Computed values

At the PET-MAD-S 1.6 (machine-learned potential) level, KTl2AgH4 in Imm2 shows a Γ-point frequency of the computational cell's topmost phonon branch of 1250 cm-1.
At the PET-OMat-S (machine-learned potential) level, Ca3AgAu2PSb2 in Amm2 shows a Γ-point frequency of the computational cell's topmost phonon branch of 243.2 cm-1.
According to rigid-ion Morse (force field), CaZrGe2O7 in C2 has a Γ-point frequency of the computational cell's topmost phonon branch of 976.0 cm-1.
According to MACE-MPA-0 (machine-learned potential), UNi3Pt2 in Imm2 has a Γ-point frequency of the computational cell's topmost phonon branch of 299.3 cm-1 and an enthalpy of mixing ΔH_mix from the F-43m end members UPt5 and UNi5 of -6.794 meV per atom.
At the rVV10+SOC level, a free-standing 2D crystal of UWO4F4 shows a Γ-point frequency of the computational cell's topmost phonon branch of 987.6 cm-1.
According to HSEsol, Cu3NiTe2Se2 in Cmm2 has a Γ-point frequency of the computational cell's topmost phonon branch of 248.9 cm-1.
According to SevenNet-0 (machine-learned potential), Sc4SiGe3O14 in P1 has a Γ-point frequency of the computational cell's topmost phonon branch of 1075 cm-1 and an enthalpy of mixing ΔH_mix from the P21/c end members Sc2Si2O7 and Sc2Ge2O7 of 2.939 meV per atom.
According to MACE-MPA-0 (machine-learned potential), Sr2CaAsPO8 in R3m has a Γ-point frequency of the computational cell's topmost phonon branch of 1019 cm-1.
According to PET-MAD-S 1.6+D3(BJ) (machine-learned potential), CaNbVO6 in Cm has a Γ-point frequency of the computational cell's topmost phonon branch of 879.9 cm-1.
At the MEAM (force field) level, MnNiFe6Co6 in Amm2 shows a Γ-point frequency of the computational cell's topmost phonon branch of 317.5 cm-1 and an enthalpy of mixing ΔH_mix from the Fmm2 end members MnFe3Co3 and NiFe3Co3 of -12.49 meV per atom.
According to MACE-MPA-0 (machine-learned potential), Rb2Tl3AgO2S in Pmm2 has a Γ-point frequency of the computational cell's topmost phonon branch of 497.6 cm-1.
According to MACE-MPA-0 (machine-learned potential), Ba7PbSi4O16 in Pm has a Γ-point frequency of the computational cell's topmost phonon branch of 894.8 cm-1 and an enthalpy of mixing ΔH_mix from the Pnma end members Ba2SiO4 and Pb2SiO4 of 2.732 meV per atom.
According to MACE-MPA-0 (machine-learned potential), BeSeO in P213 has a Γ-point frequency of the computational cell's topmost phonon branch of 420.3 cm-1.
At the PET-OMat-S (machine-learned potential) level, Zr4Cu6AlGa in Fmm2 shows a Γ-point frequency of the computational cell's topmost phonon branch of 335.2 cm-1 and an enthalpy of mixing ΔH_mix from the Fmmm end members Zr2Cu3Ga and Zr2Cu3Al of 0.199 meV per atom.
According to EAM (force field), ordered Mo0.25W0.75Pt in Fmm2 has a Γ-point frequency of the computational cell's topmost phonon branch of 177.5 cm-1 and an enthalpy of mixing ΔH_mix from the Pmma end members MoPt and WPt of -2.087 meV per atom.
At the SG4 level, BaSeAsPO8 in Cm shows a Γ-point frequency of the computational cell's topmost phonon branch of 1086 cm-1.